Calculated properties

formula, case, functional, remark, result
"Pca2₁ HfO2 with 18.8% Lu on cation sites, compensated by vacancies on 4.69% of O sites", "zero stress, single Hf26Lu6O61 SQS, homogeneous polarization switching via the tetragonal phase", HSE06 on r2SCAN+rVV10 geometries, not checked against measurements; the polar phase is strongly distorted; a more distorted form of the stress-free polar phase is lower; the tetragonal structure is distorted; the reversed state isn't stable, barrier toward the tetragonal phase 21.3 meV per formula unit
"Ru(0001), with a quarter layer of O in hcp hollows (2×2)", "Cl atom (bonded to Ti) of intact adsorbed TiCl4, coverage 0.99 per nm²", r2SCAN on r2SCAN+rVV10 geometries, "partly dissociated, with a bond stretched by over 18%; at best metastable, as a reacted form is lower; a bond of the surface opens", initial-state Bader charge of Cl (no core hole) -0.54 e; q_Bader(Cl) with the core hole (hole charge included) 0.04 e; adsorbate Bader electron gain in the core-hole state (overstates charge transfer) 0.73
"one Ni atom on free-standing pristine monolayer 1H-MoS2, at 6% biaxial tension", "where it lands, in a periodic sheet of 81 atoms", HSE06+rVV10 on r2SCAN+rVV10 geometries, -, "absolute HOMO level on the vacuum scale, atom side -6.06 eV; lowest unoccupied molecular orbital (LUMO) energy with respect to the vacuum on the atom's side of the sheet -5.17 eV"
Cu in place of one Ir atom in the top plane of the Ir(111) surface, -, r2SCAN+rVV10 on rescaled rev-vdW-DF2 geometries, the same calculation in rev-vdW-DF2 missed its lab check on pure metals, substitution energy of Cu for Ir relative to bulk Cu and bulk Ir 0.07 eV; segregation energy E_seg with respect to the same type of site at a depth of 4.4 Å (negative if this site is favoured) -0.54 eV
chlorine on oxygen's site in a stack of monoclinic HfO2(010) sandwiched between Pt(111) electrodes, "at interface 1, 2.1 Å away from the last atomic plane of the electrode, bonded to 2×Hf and 1×Pt, 9.4×10¹³ cm⁻²", HSE06 hybrid DFT, one site in one model; run without spin, electrons donated by the defect to the electrode (Bader) 0.38; net atomic charge of Cl from Bader analysis -0.62 e
"tetragonal ZrO2 (P42/nmc) whose O sites are 1.56% vacant, uncompensated", "pseudomorphic to the polar phase's (111) plane biaxially strained by -2%, adopting its own minimum-energy orientation, Zr32O63 cell", r2SCAN+rVV10, not checked against measurements, average high-frequency dielectric constant ε∞ 5.29
alpha-aluminum(III) oxide, "Cu substituting for Al, charge -1, spin 1/2, about C1 symmetry, nucleus: Cu with 6 O at 1.92 to 2.16 Å, part of the defect and with the most spin", DD-PBE0 on HSE06 geometries, not checked against measurements, nuclear quadrupole coupling constant e²qQ/h of ⁶³Cu -161 MHz
an isolated pair of neutral O and Fe atoms, "lowest electronic state found, relative to the separate atoms", scalar-relativistic CCSD(T), not checked against measurements, V(r = 0.4 Å) 848.8 eV; V(r = 0.45 Å) 599.9 eV; V(r = 0.5 Å) 419.8 eV; V(r = 0.6 Å) 212.2 eV; V(r = 0.7 Å) 112.5 eV; V(r = 0.8 Å) 62.39 eV
the aqueous oxidation of the Si-H bond of Si(BH3⁻)(SiH3)(OH)-H (a cluster model of silicon with boron) by H2O2, "3 further explicit waters, etchant at 1 mol/L, one-step oxidation", ωB97M-V/SMD//B3LYP-D4, "this method missed its lab check; B3LYP-D4 and ωB97M-V disagree, so the saddle may be misplaced; probably too high, as this functional overestimates saddles with a long O-O bond", gas-phase ΔEel part of the activation Gibbs energy at 25 °C 7.0 kJ mol⁻¹; continuum solvation component of the Gibbs free energy barrier at 25 °C 85.9 kJ mol⁻¹; zero-point component ΔE_ZPE of the Gibbs activation energy at 25 °C -2.0 kJ mol⁻¹; thermal enthalpy contribution to ΔG‡ at 25 °C -0.8 kJ mol⁻¹; −TΔS‡ at 25 °C 52.5 kJ mol⁻¹
substitutional aluminum on an zirconium site in a-Ru50Zr50, averaged over sites, r2SCAN meta-GGA, not checked against measurements; a learned potential made the glass; only 1 site gave a value; sites were chosen for an easy hop of the host's atom, binding energy to a neighboring Zr vacancy (positive = attractive) -0.01 eV; vacancy exchange barrier with a neighboring Zr vacancy 0.31 eV
lone Ag adatom at a B-type step edge on the Ag(111) surface, -, transition-state theory on r2SCAN+rVV10, this method missed its lab check on barriers, jump rate per path over the step edge to the lower terrace at 25 °C 340000 s⁻¹; jump rate per path over the step edge to the lower terrace at 100 °C 7.3e+06 s⁻¹; jump rate per path over the step edge to the lower terrace at 250 °C 2.4e+08 s⁻¹; jump rate per path over the step edge to the lower terrace at 400 °C 1.6e+09 s⁻¹
Pd diffusion along the Σ7 (321)[-111] symmetric tilt grain boundary in fcc Au, -, r2SCAN meta-GGA, this method missed its lab check, Em(Pd_Au–V_Au) along [-111] 0.60 eV; Em of the Pd interstitial/interstitialcy along [1-45] 0.61 eV